With r2SCAN, we obtain for InAgBa₄ [P4/mmm] a Re ε_r at 633 nm wavelength of -3.9 and an imaginary part of the relative permittivity at 633 nm of 9.0. Calculations on PdSe₆Cl₂ [P2₁/c] with r2SCAN+rVV10 yield an elastic tensor component C44 of 13.7 GPa, an elastic tensor component C55 of 12.1 GPa, an elastic tensor component C66 of 1.4 GPa, an elastic tensor component C15 of 0.9 GPa, an elastic tensor component C25 of -4.1 GPa and an elastic tensor component C35 of 4.8 GPa. Calculations on V₄GeC₂ [R3̄m] with r2SCAN yield an average Bader charge of V of 1.08 e, an average Bader charge of Ge of -0.72 e and an average Bader charge of C of -1.79 e. With r2SCAN+rVV10, we obtain for AgSbH₂Cl₈ [C2/m] a bulk modulus B of 13 GPa.